DFT results

trigonal InAuCuSb in P3m1 by DFT (LDA) → DOS near EF (about ±0.2 eV) 0.313 states/eV per atom, mean Fermi velocity ⟨vF⟩ 9.963 10⁵ m/s
B2 ScZn by DFT-PBEsol → DOS near EF (about ±0.2 eV) 0.960 states/eV per atom, mean Fermi velocity ⟨vF⟩ 3.355 10⁵ m/s, polycrystalline shear modulus in the Voigt-Reuss-Hill approximation 47.80 GPa, modulus of elasticity (Hill average) 120.5 GPa, C11 117.4 GPa, C12 66.76 GPa
rhombohedral TiWC in R3m by DFT-r2SCAN → DOS near EF (about ±0.2 eV) 0.651 states/eV per atom, mean Fermi velocity ⟨vF⟩ 2.615 10⁵ m/s
LuLi in Pm-3m, on the lattice of LuAu by DFT-PBEsol → DOS near EF (about ±0.2 eV) 1.014 states/eV per atom, mean Fermi velocity ⟨vF⟩ 3.197 10⁵ m/s, polycrystalline shear modulus in the Voigt-Reuss-Hill approximation 25.11 GPa, modulus of elasticity (Hill average) 63.83 GPa, C11 65.09 GPa, C12 37.10 GPa
cubic LiGaGe in F-43m by vdW-DF-cx → DOS near EF (about ±0.2 eV) 0.028 states/eV per atom
NiRuAl2 in P4/mmm by DFT-r2SCAN → DOS near EF (about ±0.2 eV) 0.329 states/eV per atom, mean Fermi velocity ⟨vF⟩ 5.562 10⁵ m/s
body-centered cubic Rb by DFT-PBE → DOS near EF (about ±0.2 eV) 0.755 states/eV per atom, mean Fermi velocity ⟨vF⟩ 8.191 10⁵ m/s, free-carrier plasma energy averaged over all directions 4.351 eV, product of resistivity and electron mean free path, averaged over directions 22.19 10⁻¹⁶ Ω m²; vs measured: plasma energy = 3.65 eV (from optical plasma edge, core polarisation neglected)
tetragonal NiCuAl2 in P4/mmm by DFT-PBEsol → DOS near EF (about ±0.2 eV) 0.222 states/eV per atom, mean Fermi velocity ⟨vF⟩ 9.342 10⁵ m/s, polycrystalline shear modulus in the Voigt-Reuss-Hill approximation 69.40 GPa, modulus of elasticity (Hill average) 180.7 GPa, C11 200.2 GPa, C12 128.1 GPa
C15 TaV2 in Fd-3m by DFT-PBEsol → DOS near EF (about ±0.2 eV) 1.304 states/eV per atom, free-carrier plasma energy averaged over all directions 3.483 eV, product of resistivity and electron mean free path, averaged over directions 8.556 10⁻¹⁶ Ω m²
LuPt3 in Pm-3m, on the lattice of ScPt3 by DFT (LDA) → DOS near EF (about ±0.2 eV) 0.613 states/eV per atom, mean Fermi velocity ⟨vF⟩ 4.292 10⁵ m/s
hexagonal AlCu3 in P-6m2 by DFT-PBE → DOS near EF (about ±0.2 eV) 0.219 states/eV per atom, mean Fermi velocity ⟨vF⟩ 8.532 10⁵ m/s
tetragonal RuCuAl2 in P4/mmm by DFT-PBEsol → DOS near EF (about ±0.2 eV) 0.303 states/eV per atom, mean Fermi velocity ⟨vF⟩ 6.527 10⁵ m/s, polycrystalline shear modulus in the Voigt-Reuss-Hill approximation 91.31 GPa, modulus of elasticity (Hill average) 232.7 GPa, C11 267.5 GPa, C12 127.2 GPa